DFT results

Crystal	Symmetry	Case	Functional	Remark	Result
Ag₂Y	#139	(100)-oriented surface, 3.6 Å film	DFT (LDA)	-	average nearest-neighbor distance 2.808 Å; geometric slab thickness excluding atomic radii 2.135 Å; min. internuclear distance 2.783 Å
CaAl2Si2-type As₂BaCd₂	-	(10-11)-oriented surface, 10.6 Å film	DFT-PBE	-	E_surf 0.31 J/m^2
ordered Ge₀.₅Si₀.₅O₂	#113	(001)-oriented surface, 16.7 Å film	DFT-PBEsol	-	E_surf 2.67 J/m^2
Al₄La	#139	(100)-oriented surface, 6.5 Å film	DFT-PBE	-	E_surf 0.92 J/m^2
ordered Ga₀.₅Al₀.₅As	#160	-	DFT (LDA)	-	calculated largest energy gap near the Fermi level 0.815 eV; calculated E_gap (HOMO-LUMO) 0.815 eV
Ge₂NiPd	#31	(100)-oriented surface, 5.3 Å film	DFT-PBE	-	density of states N(E) averaged over approximately EF ± 0.2 eV 0.446 states/eV per atom
AlAs₆In₅	#8	(010)-oriented surface, 12.8 Å film	DFT-PBE	-	ionization potential 4.82 eV
ordered FeS₀.₅Se₀.₅	#99	nanosheet, 1 layer	rev-vdW-DF2	doubtful	work function 4.57 eV